Calculated properties

* clean Si(001)-(2×1), reaction BH3(g) → BH2* + H* (dissociative adsorption) at the two atoms of one dimer (bare Si and bare Si), 2.36 nm² cell: HSE06-D3(BJ)//r²SCAN+rVV10 (remark: r2SCAN+rVV10 missed its lab check on barriers) surface reaction barrier from the adsorbed reactant, E_act 0.08 eV, transition-state energy relative to the separated reactants -2.06 eV, energy barrier of the reverse step 0.02 eV
* hydroxylated (-111) surface of monoclinic ZrO2, with 4.5 bridging OH groups per nm², reaction O-H* + MoOF4 → O-MoOF3* + HF, 1.33 nm² cell: HSE06-D3(BJ)//r²SCAN+rVV10 (remark: r2SCAN+rVV10 missed its lab check on barriers; a lower path may exist; includes a rearrangement of the surface) ETS − EIS, with the adsorbed state as initial state (IS) 0.82 eV
* otherwise H-covered Si(001)-2×1, reaction SiH3CH3(g) → SiH3* + CH3* (dissociative adsorption; SiH3 goes to the Ge atom and CH3 to the Si atom) at the two atoms of one dimer (bare Si and bare Ge), 2.36 nm² cell: rev-vdW-DF2//r²SCAN+rVV10 (remark: r2SCAN+rVV10 missed its lab check on barriers) surface reaction barrier from the adsorbed reactant, E_act 1.36 eV, transition-state energy relative to the separated reactants 0.84 eV, energy barrier of the reverse step 2.77 eV, effective energy barrier (largest climb from any state to any later state on the path) 1.36 eV
* α-AlF3(01-12) at its sixfold site, ligand transfer F* + Hhfac → hfac* + HF, which hands hfac to a top Al atom (originally bonded to 6 F), 1.92 nm² cell: r²SCAN+rVV10 (remark: this method missed its lab check on barriers) forward activation barrier starting from the adsorbed reactant 1.37 eV, transition-state energy relative to the separated reactants -0.52 eV, reverse activation energy from the adsorbed products 1.67 eV
* TiN(111), with a full layer of O in the places of the next N, and H on one O in three, reaction O-H* + Ru(EtCp)(NC4H4) → O-Ru(EtCp)* + pyrrole (Ru(EtCp)(NC4H4) = (ethylcyclopentadienyl)(pyrrolyl)ruthenium), 0.93 nm² cell: rev-vdW-DF2//r²SCAN+rVV10 (remark: r2SCAN+rVV10 missed its lab check on barriers; a higher saddle may lie on the way; an unconfirmed saddle) ETS − EIS, with the adsorbed state as initial state (IS) 1.58 eV, transition-state energy relative to the separated reactants 0.35 eV
* amorphous SiO2 surface with 4.1 fluorine atoms per square nanometer, etch step (*O)SiF3 + CHF3(g) → *OCHF2 + SiF4(g) (CHF3 breaking the last Si-O back bond; once the site has reacted with 1 HF), at the Si that starts bonded to F at 1.56, F at 1.57, F at 1.57 and O at 1.61 Å, whose 1.61 Å bond breaks, 1.45 nm² cell: rev-vdW-DF2//r²SCAN+rVV10 (remark: r2SCAN+rVV10 missed its lab check on barriers; one patch of a glass that a learned potential made; one site of one small amorphous model; the surface is metastable, as it has a lower form) E(TS) − E(adsorbed reactants) 2.38 eV, transition-state energy relative to the separated reactants 2.22 eV, reverse activation energy relative to the adsorbed products 2.45 eV, effective activation energy Ea,eff (largest rise from any state to any subsequent state, desorption included) 2.38 eV
* otherwise bare AlN(10-10), reaction H* + H* → H2(g) (recombinative desorption) at two bonded surface atoms (Al-H and N-H), 1.23 nm² cell: r²SCAN+rVV10 (remark: this method missed its lab check on barriers) activation barrier 1.86 eV, reverse activation energy from the adsorbed products 0.42 eV
* a-MoO3 with 4.1 OH/nm² (Mo native oxide model), reaction Hacac → acac* + H* (by O-H scission; Hacac = acetylacetone (enol)), 1.46 nm² cell: optB88-vdW//r²SCAN+rVV10 (remark: r2SCAN+rVV10 missed its lab check on barriers; a structure isn't fully relaxed; one patch of a glass that a learned potential made) ETS − EIS, with the adsorbed state as initial state (IS) 0.48 eV
* clean β-Ga2O3(010), ligand transfer O* + COCl2 → O-COCl* + Cl*, which hands Cl to a top Ga atom (originally bonded to 3 O), 1.37 nm² cell: HSE06-D3(BJ)//r²SCAN+rVV10 (remark: not checked against measurements; the surface is metastable, as it has a lower form) forward activation barrier starting from the adsorbed reactant 0.33 eV, transition-state energy relative to the separated reactants -0.60 eV, Eb,rev 2.45 eV, overall activation barrier (maximum energy increase from any state to a subsequent one) 0.33 eV
* monolayer MoS2, with one top S in 16 missing, etch step CCl4(g) → CCl3 (near the surface, with no covalent bond to it) + Cl (on 3 Mo) (CCl4 breaking its C-Cl bond), 1.40 nm² cell: r²SCAN+rVV10 (remark: not checked against measurements; the path was followed in a higher electronic state) forward activation barrier starting from the adsorbed reactant 0.41 eV, transition-state energy relative to the separated reactants 0.00 eV, Eb,rev 0.84 eV, overall activation barrier (maximum energy increase from any state to a subsequent one) 0.41 eV
* amorphous Al2O3 with 7.2 OH per nm², reaction O-H* + SiMe3Cl → O-SiMe3* + HCl (SiMe3Cl = chlorotrimethylsilane), 1.11 nm² cell: ωB97M-V//r²SCAN+rVV10 (remark: r2SCAN+rVV10 missed its lab check on barriers; a lower path may exist; one patch of a glass that a learned potential made; other bonds change too; the slab has a lower form) ETS − EIS, with the adsorbed state as initial state (IS) 0.50 eV, transition-state energy relative to the separated reactants -0.25 eV, max ΔE‡ from a minimum on the path 0.86 eV
* amorphous Si3N4 with 4.3 NH2 and 4.3 NH per nm², reaction N-H* + Si2H6 → N-SiH3* + SiH4, 1.16 nm² cell: optB88-vdW//r²SCAN+rVV10 (remark: r2SCAN+rVV10 missed its lab check on barriers; a lower path may exist; its edge-sharing tetrahedra may be unusually reactive; one patch of a glass that a learned potential made; the slab has a lower form) ETS − EIS, with the adsorbed state as initial state (IS) 1.39 eV, transition-state energy relative to the separated reactants 0.80 eV
* amorphous InGaZnO4 with 6.9 OH per nm², reaction O-Ti(OiPr)3* + H2O → O-Ti(OH)(OiPr)2* + iPrOH (co-reactant's ligand exchange; following O-H* + Ti(OiPr)4 → O-Ti(OiPr)3* + iPrOH; the grafted Ti is bonded to one O and one OH of the surface), 1.16 nm² cell: ωB97M-V//r²SCAN+rVV10 (remark: r2SCAN+rVV10 missed its lab check on barriers; one patch of a glass that a learned potential made) surface reaction barrier from the adsorbed reactant, E_act 1.04 eV, transition-state energy relative to the separated reactants 0.11 eV, reverse activation energy from the adsorbed products 0.53 eV, Ea,overall incl. desorption (largest energy increase from any state to a later one) 1.07 eV
* clean Si(001)-2×1 having a lone phosphorus atom in the subsurface position just under the site, reaction SiH2Cl2(g) → SiHCl2* + H* (dissociative adsorption) at the two atoms of one dimer (bare Si and bare Si), 2.36 nm² cell: rev-vdW-DF2//r²SCAN+rVV10 (remark: r2SCAN+rVV10 missed its lab check on barriers) surface reaction barrier from the adsorbed reactant, E_act 0.28 eV, transition-state energy relative to the separated reactants -0.06 eV, energy barrier of the reverse step 2.10 eV, effective energy barrier (largest climb from any state to any later state on the path) 0.28 eV
* amorphous Ta2O5 with 4.7 OH per nm², reaction Hacac → acac* + H* (by O-H scission; Hacac = acetylacetone (enol)), 1.27 nm² cell: HSE06-D3(BJ)//r²SCAN+rVV10 (remark: r2SCAN+rVV10 missed its lab check on barriers; one patch of a glass that a learned potential made; the slab has a lower form) ETS − EIS, with the adsorbed state as initial state (IS) 0.40 eV, transition-state energy relative to the separated reactants -1.06 eV
* bare (110) face of molybdenum, reaction CF3C2H4SH → C3H4F3S* + H* (by S-H scission), 1.12 nm² cell: optB88-vdW//r²SCAN+rVV10 (remark: r2SCAN+rVV10 missed its lab check on barriers) ETS − EIS, with the adsorbed state as initial state (IS) 0.22 eV, transition-state energy relative to the separated reactants -1.47 eV